First-principles data

IrMnNa2O6 (space group No. 146), transition: Néel
functional: PBE+U linear response, mean field
T_N^MFA (linear response): 495 K

Fe4Ac3LaO12 (space group No. 12)
functional: r2SCAN linear response, mean field
T_N^MFA (linear response): 951 K

CoRbO2 (space group No. 122), transition: Néel
functional: r2SCAN linear response, mean field
T_N^MFA (linear response): 1247 K

MnNiK2Cl6 (space group No. 83), transition: Néel
functional: r2SCAN linear response, mean field
T_N^MFA (linear response): 377 K

ZnMnBaP2 (space group No. 131)
functional: r2SCAN linear response, mean field
T_N^MFA (linear response): 776 K

WBO4 (space group I41/amd), transition: Néel
functional: r2SCAN linear response, mean field
T_N^MFA (linear response): 224 K

Mn2La3As2F7 (space group No. 44), transition: Néel
functional: r2SCAN linear response, mean field
T_N^MFA (linear response): 937 K

CrFeNaO5 (space group No. 15), transition: Néel
functional: r2SCAN linear response
T_N^MFA (linear response): 943 K
Weiss constant θ from linear-response Jij: -885 K
magnon bandwidth from linear-response theory: 112 meV
spin-wave velocity (linear response): 57.1 km s⁻¹

NaFeSe2 (space group I-42d)
functional: r2SCAN linear response, mean field
T_N^MFA (linear response): 1322 K

FeNi4O5 (space group No. 87)
functional: r2SCAN linear response, mean field
T_N^MFA (linear response): 524 K

cubic perovskite potassium manganese trichloride, transition: Néel
functional: r2SCAN linear response, mean field
T_N^MFA (linear response): 229 K

potassium monoferrite (KFeO2) (space group No. 122)
functional: r2SCAN linear response, mean field
T_N^MFA (linear response): 1512 K

SrFe2O4 (space group R32)
functional: r2SCAN linear response, mean field
T_N^MFA (linear response): 1687 K

FeZnCsTe3 (space group No. 40)
functional: r2SCAN linear response, mean field
T_N^MFA (linear response): 1579 K

sodium ferrite (NaFeO2) (space group No. 26)
functional: r2SCAN linear response, mean field
T_N^MFA (linear response): 1401 K

manganese diiodide (MnI2) (space group No. 137), transition: Néel
functional: r2SCAN linear response
T_N^MFA (linear response): 238 K
Weiss constant θ from linear-response Jij: -241 K
magnon bandwidth from linear-response theory: 25 meV
spin-wave velocity (linear response): 11.2 km s⁻¹
expt.: MnI2 (phase not stated): Curie-Weiss temperature -4 K (35 to 200 K)

Fe3Co2Cs3O10 (space group No. 5), transition: Néel
functional: r2SCAN+U linear response
T_N^MFA (linear response): 1945 K
Weiss constant θ from linear-response Jij: -1841 K
magnon bandwidth from linear-response theory: 248 meV
spin-wave velocity (linear response): 71.0 km s⁻¹

K2AgFeF6 (space group Fm-3m), transition: Néel
functional: r2SCAN linear response
T_N^MFA (linear response): 19 K
Weiss constant θ from linear-response Jij: -57 K

cubic perovskite OsNaO3
functional: r2SCAN linear response, mean field
T_N^MFA (linear response): 975 K

CrMnKTe2 (space group No. 131), transition: Néel
functional: r2SCAN linear response, mean field
T_N^MFA (linear response): 1161 K

MnSr2P2 (space group No. 36)
functional: r2SCAN linear response, mean field
T_N^MFA (linear response): 307 K

Sr3Fe2O5Cl2 (space group I4/mmm)
functional: r2SCAN linear response, mean field
T_N^MFA (linear response): 1212 K

ThMnN2 (space group No. 152)
functional: r2SCAN linear response, mean field
T_N^MFA (linear response): 1195 K

PbNiPdF6 (space group P21), transition: Néel
functional: r2SCAN linear response, mean field
T_N^MFA (linear response): 526 K

BaRu2O6 (space group P-31m), transition: Néel
functional: r2SCAN linear response
T_N^MFA (linear response): 922 K
Weiss constant θ from linear-response Jij: -927 K
magnon bandwidth from linear-response theory: 202 meV
spin-wave velocity (linear response): 71.4 km s⁻¹

AlFeLa2O6 (space group No. 14), transition: Néel
functional: r2SCAN linear response, mean field
T_N^MFA (linear response): 700 K

cobaltous oxide (CoO) (space group No. 129)
functional: r2SCAN linear response, mean field
T_N^MFA (linear response): 454 K

rhombohedral perovskite CuLaO3
functional: r2SCAN linear response, mean field
T_N^MFA (linear response): 930 K

Tc2Sr3O7 (space group No. 139)
functional: r2SCAN linear response, mean field
T_N^MFA (linear response): 1117 K

FeMnTl3Se4 (space group No. 1), transition: Néel
functional: PBE+U linear response, mean field
T_N^MFA (linear response): 1033 K

OsAgO3 (space group No. 167)
functional: r2SCAN linear response, mean field
T_N^MFA (linear response): 755 K

terbium orthoferrite (TbFeO3) (space group No. 62)
functional: r2SCAN linear response, mean field
T_N^MFA (linear response): 837 K